Crystal; Symmetry; Case; Method; Remark; Result
Ca3Al2P4; C2/c, monoclinic; Ga incorporated on the Al sublattice, substitution level 1/8; hybrid DFT (HSE06); -; "calculated widest gap near the Fermi level 1.910 eV; calculated gap between filled and empty levels 1.910 eV"
Th2Pd2In(100) surface; P4/mbm, tetragonal; film thickness 3.9 Å; hybrid DFT (HSE06); doubtful: it includes the strain energy of another functional's geometry; surface energy 1.5 J/m2
In2Al2NP3(11-20) surface; P3m1, trigonal; film thickness 3.8 Å; DFT-PBEsol; -; calculated smallest direct gap 2.040 eV
rubidium iodate (RbIO3); Pmn21, orthorhombic; (100) surface plane, film thickness 12.6 Å; MS1; -; electron affinity 2.3 eV
Hf2NbMo3; R-3m, rhombohedral; neutral vacant Nb site, relative to the pure elements, supercell of 24 atoms; DFT-PBEsol; -; defect formation energy 3.3 eV
ordered Cd0.8Zn0.2S0.6Se0.4; Cm, monoclinic; neutral H interstitial, relative to the pure elements, supercell of 30 atoms; MACE-MPA-0 (machine-learned potential); -; defect formation energy 1.0 eV
Na2ThF6(11-20) surface; P-31m, trigonal; film thickness 11.3 Å; hybrid DFT (HSE06); -; surface energy 0.5 J/m2
α-tellurium dioxide(100) surface; -; film thickness 9.7 Å; DFT (r2SCAN); -; ionization energy 6.0 eV
C2NH8Br; P21/m, monoclinic; -; HSE06+D3; -; "lattice constant a 4.517 Å; lattice constant b 6.145 Å; lattice constant c 8.299 Å"
ordered SnS1.2Se0.8; -; 2D sheet; hybrid DFT (HSE06); -; electron affinity 5.0 eV
Fr2KRuF6; Fm-3m; neutral Ru interstitial, 30-atom cell; HISS; -; "net spin moment of the cell 5 μB; largest spin moment on one atom 2.439 μB"
Bi4Sb2S2Te7; P1, triclinic; -; rVV10; -; energy of formation -0.2 eV/atom
β-tungsten; -; -; MS0; -; density of states within about 0.4 eV of the Fermi level 0.416 states/eV per atom
HfZrNb3MoN6; Amm2, orthorhombic; -; r²SCAN+SOC; doubtful: it includes the strain energy of another functional's geometry; energy of mixing from Hf2Nb3MoN6 and Zr2Nb3MoN6 in the Amm2 structure 1.984 meV/atom
Cd2ZnSSe2; Pm, monoclinic; Br incorporated on the Se sublattice (site 3 of 4), substitution level 1/8; hybrid DFT (HSE06); -; substitution energy 1.2 eV
VCr4Mo2; C2/m, monoclinic; -; AM05; -; density of states within about 0.4 eV of the Fermi level 0.655 states/eV per atom